monoclinic HfO2 (P21/c), Sc on Hf's site next to Y on Hf's site, charge -1, spin 1/2, about C1 symmetry, nucleus: O with 1 Sc at 2.15 Å and 2 Hf at 2.17 to 2.22 Å, with the most spin
functional: r2SCAN on HSE06 geometries
remark: this charge is never the stable one
oxygen-17 quadrupole coupling constant (QCC): -11.5 MHz
net spin within the atom's Voronoi cell: 0.669 electrons